MgAg3 in Pmmn was studied in EAM (force field), where its bulk modulus equals 86 GPa.
Within PET-OMat-S (machine-learned potential), Hf4RuAg3 in P4/mmm is found to have a bulk modulus of 125 GPa.